Calculated properties

cubic Ni₃Ge(111)/cubic PbSe(111) interface by r²SCAN+rVV10 (remark: this method failed a lab check: work of separation) => separation work 0.82 J/m2
tetragonal Pt₂Si(101) on top of orthorhombic Mg₂SiO₄(100) by r²SCAN+rVV10 with HSE06 band edges (remark: this method failed a lab check: a barrier's change between two metals on one substrate) => n-type barrier height 4.06 eV, p-type barrier height 2.73 eV
tetragonal Co₂B(101) on top of hexagonal BN(0001) by r²SCAN+rVV10 with HSE06 band edges (remark: this method failed a lab check: a barrier's change between two metals on one substrate) => n-type barrier height 2.36 eV, p-type barrier height 3.16 eV
hexagonal WN(10-10) on top of rhombohedral CuAlO₂(01-12) by r²SCAN+rVV10 with HSE06 band edges (remark: this method failed a lab check: a barrier's change between two metals on one substrate) => n-type barrier height 1.85 eV, p-type barrier height 1.65 eV
orthorhombic Sr₂SnS₄(100)/rhombohedral Zn₂SiO₄(11-20) interface by r²SCAN+rVV10 with HSE06 band edges => valence band offset of Sr₂SnS₄ with respect to Zn₂SiO₄ 1.78 eV, conduction band offset of Sr₂SnS₄ with respect to Zn₂SiO₄ 0.52 eV
Cr(110)/Li₂O(110) (antifluorite type) interface by r²SCAN+rVV10 (remark: this method failed a lab check: a work of adhesion's change between two substrates) => ideal work of separation (W_sep) 1.73 J/m2, min(W_sep, 2γ_metal) 1.73 J/m2, Young contact angle θY 117 degrees
Pnma GeSe(100) on Pmn21 Te2SO7(110) by r²SCAN+rVV10 with HSE06 band edges => valence band offset of GeSe with respect to Te₂SO₇ 2.81 eV, conduction band offset of GeSe with respect to Te₂SO₇ -0.68 eV
RuO₂/AlN(000-1) metal-semiconductor junction by r2SCAN => interfacial energy per unit area (γ_int) -3.01 J/m2
InSe/phosphorene vdW heterojunction by r²SCAN+rVV10 with HSE06 band edges => conduction band offset of InSe with respect to phosphorene -0.244 eV
C2/m Ga4GeO8(001) on P-4m2 AlInAs2(100) [zincblende (110)] by r²SCAN+rVV10 with HSE06 band edges => valence band offset of Ga₄GeO₈ with respect to AlInAs₂ -3.26 eV, conduction band offset of Ga₄GeO₈ with respect to AlInAs₂ -0.41 eV
Er₅Ga₃/4H-SiC(000-1) metal-semiconductor junction by r2SCAN => interfacial energy per unit area (γ_int) 1.12 J/m2
Ge substituting for Si at the WSi₂(110)/Si(111) interface, incorporated dose: 1.95x10^14 at/cm2 by HSE06 (remark: the contact is strongly strained; an idealized interface; the same calculation in r2SCAN failed its lab check) => relative energy E_rel on an interior Si lattice site (main interface site taken as zero) 0.04 eV, E_rel (substitutional, Si atomic layer 3, main interface site = 0) 0.02 eV, solute energy relative to the main interface site (Si site, second atomic layer on the Si side) 0.00 eV, substitutional impurity energy on the silicon site in the bulk region of WSi₂, referenced to the principal interface site 0.87 eV
P63/mmc Hf(0001) on Aea2 Si2CN4(100) by r²SCAN+rVV10 with HSE06 band edges (remark: this method failed a lab check: a barrier's change between two metals on one substrate) => n-type barrier height 2.67 eV, p-type barrier height 3.09 eV
Al_Si substitutional impurity at the NiSi₂(111)∥Si(111) interface, type-B orientation, incorporated dose: 1.95x10^14 at/cm2 by r2SCAN (remark: an idealized interface; this method failed its lab check) => relative energy E_rel on an interior Si lattice site (main interface site taken as zero) 1.51 eV, energy change on moving the solute from the main interface site to a substitutional site in the 6th Si atomic layer 1.51 eV, E_rel (substitutional, Si atomic layer 3, main interface site = 0) 1.47 eV, E(Si site, 1st atomic layer of Si) − E(main interface site) 1.37 eV, total energy with the impurity replacing Si in the first atomic layer of NiSi₂ minus that with it at the main interface site 0.51 eV, solute energy measured from the principal interface site (substitutional for Si, third NiSi₂ atomic plane) 0.00 eV
crystalline PtRu/amorphous HfO₂ gate stack, interfacial oxygen 4.5 nm⁻² by r2SCAN (remark: a learned potential made the glass) => workfunction of the detached gate metal 6.000 eV, unrelaxed Wad 1.559 J/m2
ZrZn/c-BN(001) metal-semiconductor junction by r2SCAN => interfacial energy per unit area (γ_int) 2.75 J/m2
monoclinic HfZrO₄(10-2) [ferroelectric hafnia (210)]/monoclinic Nb₂O₅(100) interface by r²SCAN+rVV10 => separation work 1.92 J/m2, minimum interfacial distance 1.98 Å, interface dipole potential -0.69 eV
cubic ZrN(100) on top of cubic SrO(100) by r²SCAN+rVV10 with HSE06 band edges (remark: this method failed a lab check: a barrier's change between two metals on one substrate) => n-type barrier height 0.59 eV, p-type barrier height 4.18 eV
AlN/GaN on a (0001) AlN substrate by HSE06+SOC (remark: this method failed a lab check: barrier for holes) => valence band offset of AlN with respect to GaN -0.896 eV [experiment: the interface of AlN with GaN (wurtzite): valence band offset 0.6 eV (GaN's edge is the higher, nanostructure, nonpolar sidewall of thick nanorod heterostructure, polarisation-free, cross-sectional scanning photoelectron microscopy)]
NbPd₃/c-BN(001) metal-semiconductor junction by r²SCAN with HSE06 band edges (remark: this method failed its lab check) => n-type barrier height 3.01 eV, p-type barrier height 2.77 eV
LaScO₃/SrGe₀.₇₅Zr₀.₂₅O₃ on a (001) BiGa₀.₇₅In₀.₂₅O₃ substrate by a dielectric-dependent hybrid+SOC => valence band offset of LaScO3 with respect to SrGe0.75Zr0.25O3 0.114 eV, theoretical band gap Eg of LaScO₃ 6.212 eV, theoretical band gap Eg of SrGe0.75Zr0.25O3 4.647 eV
Bi/AlGaSb₂(110) metal-semiconductor junction by r2SCAN => interfacial energy per unit area (γ_int) 0.63 J/m2
Ag(111)/MgF₂(101) (rutile type) interface by r²SCAN+rVV10 with HSE06 band edges => n-type barrier height 3.08 eV
tetragonal CuMnAs(100)/trigonal Ge₂Sb₂Te₅(0001) interface by r²SCAN+rVV10 => minimum interfacial distance 2.54 Å, interface dipole potential -0.51 eV
hexagonal C(0001)/cubic SrZrO₃(100) interface by r²SCAN+rVV10 => minimum interfacial distance 3.10 Å, interface dipole potential -0.57 eV
tetragonal InGaAs₂(001) [zincblende (100)]/tetragonal CdSnP₂(100) interface, fit 3 by r²SCAN+rVV10 (remark: not checked against measurements) => valence band offset of InGaAs₂ with respect to CdSnP₂ 0.33 eV, conduction band offset of InGaAs₂ with respect to CdSnP₂ -0.27 eV
C2/c Ta2O5(100) on C2/c Nb2O5(100) by r²SCAN+rVV10 with HSE06 band edges => valence band offset of Ta₂O₅ with respect to Nb₂O₅ 0.11 eV, conduction band offset of Ta₂O₅ with respect to Nb₂O₅ 0.69 eV
hexagonal MoP(10-11) on top of cubic ScF₃(110) by r²SCAN+rVV10 with HSE06 band edges (remark: this method failed a lab check: a barrier's change between two metals on one substrate) => n-type barrier height 2.31 eV, p-type barrier height 6.48 eV
SiO₂(101) (P4₁2₁2)/graphene interface by r²SCAN+rVV10 (remark: this method missed its lab check) => static dielectric constant ε⊥ of the film perpendicular to its plane 4.03
VB₂/ZnO(0001) metal-semiconductor junction by r2SCAN => interfacial energy per unit area (γ_int) -0.21 J/m2
single-layer MoS₂ channel with an amorphous Al₀.₅Ti₀.₅O₁.₅N₀.₁₇ dielectric by r2SCAN (remark: a learned potential made the glass; this method failed its lab check) => density of the dielectric 3.185 g/cc, ion-clamped dielectric constant of the insulator 3.924
B_Si at the Mo(110)/4H-SiC(0001) interface, incorporated dose: 1.22x10^14 at/cm2 by HSE06 (remark: the cell has a built-in field; a lone dopant may differ; an idealized interface; the same calculation in r2SCAN failed its lab check on Si and Ge) => n-type SBH 1.80 eV, SBH for holes 1.34 eV